According to DFT (r2SCAN), Ga₆ScLa [No. 123] has a Sc quadrupolar coupling constant CQ (absolute value) of 9.05 MHz and a highest nuclear quadrupole resonance frequency of scandium of 1.94 MHz.

At the DFT (r2SCAN) level, CaSbO2Br [P21/m] shows a Sb quadrupolar coupling constant CQ (absolute value) of 463 MHz, a highest nuclear quadrupole resonance frequency of antimony of 133 MHz, an electric field gradient (EFG) Vzz at bromine nuclei of 5.12 ×10²¹ V/m², a Br quadrupolar asymmetry parameter ηQ of 0.62, a Br quadrupolar coupling constant CQ (absolute value) of 38.2 MHz and a highest nuclear quadrupole resonance frequency of bromine of 20.3 MHz.

At the DFT (r2SCAN) level, NbO₅As [No. 33] shows an As quadrupolar coupling constant CQ (absolute value) of 13.7 MHz and a highest nuclear quadrupole resonance frequency of arsenic of 7.50 MHz.

According to DFT (r2SCAN), NbGaS₂ [No. 187] has a Nb quadrupolar coupling constant CQ (absolute value) of 24.8 MHz, a highest nuclear quadrupole resonance frequency of niobium of 4.14 MHz, an electric field gradient (EFG) Vzz at sulfur nuclei of 0.60 ×10²¹ V/m², a S quadrupolar asymmetry parameter ηQ of 0.00, a S quadrupolar coupling constant CQ (absolute value) of 1.01 MHz and a highest nuclear quadrupole resonance frequency of sulfur of 0.505 MHz.

According to r2SCAN+U+rVV10, CrCsCl₃ [No. 15] has a Cr quadrupolar coupling constant CQ (absolute value) of 24.9 MHz and a highest nuclear quadrupole resonance frequency of chromium of 12.8 MHz.

According to r2SCAN+U, GaCu₂TbSr₂O₇ [No. 46] has a Cu quadrupolar coupling constant CQ (absolute value) of 52.2 MHz, a highest nuclear quadrupole resonance frequency of copper of 26.1 MHz, an electric field gradient (EFG) Vzz at gallium nuclei of -9.28 ×10²¹ V/m², a Ga quadrupolar asymmetry parameter ηQ of 0.19, a Ga quadrupolar coupling constant CQ (absolute value) of 38.4 MHz and a highest nuclear quadrupole resonance frequency of gallium of 19.3 MHz.

At the r2SCAN+U+rVV10 level, Rb2VCl5F [I4mm] shows a V quadrupolar coupling constant CQ (absolute value) of 5.29 MHz, a highest nuclear quadrupole resonance frequency of vanadium of 1.13 MHz, an electric field gradient (EFG) Vzz at fluorine nuclei of 4.85 ×10²¹ V/m² and a F quadrupolar asymmetry parameter ηQ of 0.00.

According to r2SCAN+rVV10, MgAsSe₃ [No. 148] has an As quadrupolar coupling constant CQ (absolute value) of 1.85 MHz, a highest nuclear quadrupole resonance frequency of arsenic of 0.926 MHz, an electric field gradient (EFG) Vzz at selenium nuclei of 50.7 ×10²¹ V/m² and a Se quadrupolar asymmetry parameter ηQ of 0.06.

According to DFT (r2SCAN), V2MnCo9 [P4/mmm] has a Mn quadrupolar coupling constant CQ (absolute value) of 5.64 MHz and a highest nuclear quadrupole resonance frequency of manganese of 1.69 MHz.

At the DFT (r2SCAN) level, CuCeOS [No. 129] shows an O quadrupolar coupling constant CQ (absolute value) of 0.554 MHz, a highest nuclear quadrupole resonance frequency of oxygen of 0.159 MHz, an electric field gradient (EFG) Vzz at sulfur nuclei of -1.10 ×10²¹ V/m², a S quadrupolar asymmetry parameter ηQ of 0.23, a S quadrupolar coupling constant CQ (absolute value) of 1.85 MHz and a highest nuclear quadrupole resonance frequency of sulfur of 0.933 MHz.

At the DFT (r2SCAN) level, Ga₃Rh₂NiZr₃ [No. 189] shows a Ga quadrupolar coupling constant CQ (absolute value) of 14.8 MHz and a highest nuclear quadrupole resonance frequency of gallium of 8.06 MHz.

According to r2SCAN+U, Ga₃CoNa₃O₈ [No. 166] has a Co quadrupolar coupling constant CQ (absolute value) of 144 MHz, a highest nuclear quadrupole resonance frequency of cobalt of 30.9 MHz, an electric field gradient (EFG) Vzz at gallium nuclei of 3.55 ×10²¹ V/m², a Ga quadrupolar asymmetry parameter ηQ of 0.08, a Ga quadrupolar coupling constant CQ (absolute value) of 14.7 MHz and a highest nuclear quadrupole resonance frequency of gallium of 7.35 MHz.

At the DFT (r2SCAN) level, LiH₃F₄ [No. 167] shows a H quadrupolar coupling constant CQ (absolute value) of 0.134 MHz and a highest nuclear quadrupole resonance frequency of hydrogen of 0.103 MHz.

At the r2SCAN+U level, TaPtCuO₆ [No. 102] shows a Ta quadrupolar coupling constant CQ (absolute value) of 974 MHz and a highest nuclear quadrupole resonance frequency of tantalum of 206 MHz.

At the DFT (r2SCAN) level, PdRuMg₄La₂ [No. 38] shows a Pd quadrupolar coupling constant CQ (absolute value) of 193 MHz and a highest nuclear quadrupole resonance frequency of palladium of 57.1 MHz.

According to DFT (r2SCAN), BiZn₄Au₃Ba₂ [No. 115] has a Bi quadrupolar coupling constant CQ (absolute value) of 578 MHz and a highest nuclear quadrupole resonance frequency of bismuth of 96.4 MHz.